r²SCAN+rVV10 gives an Al atom (bonded to 3 Cl, and to O of the surface) of intact adsorbed AlCl3 on AlN(10-10), with one OH on each top Al and one H on each top N (coverage 1.08 per nm²) (remark: the surface is metastable, as it has a lower form; a bond of the surface opens) a smallest bonded Al–Cl distance of 2.15 Å, a largest bond length d(Al–Cl) of 2.18 Å, an Al–O bond length to the surface of 1.70 Å and a height above the topmost non-hydrogen atom of the adsorbate-free surface of 1.6 Å.